Simulation summary

DFT-PBEsol run on NiFe in Pmmn finished: density of states within about 0.2 eV of the Fermi level = 0.878 states/eV per atom, mean Fermi velocity = 2.840 10⁵ m/s, spin polarisation near the Fermi level = -51.81 %, largest spin moment on one atom = 2.496 μB; vs experimental value: Fe0.5Ni0.5 (alloy, Fm-3m): ordered moment 2.6 μB (for Fe, neutron diffraction and magnetometry)
GW (G₀W₀@PBE) run on 2H-silver gallate in P63/mmc, -3.6% biaxial strain parallel to (0001), zero out-of-plane strain finished: calculated band gap = 1.75 eV; vs experimental value: unstrained AgGaO2 (α, delafossite, R-3m): band gap 2.38 eV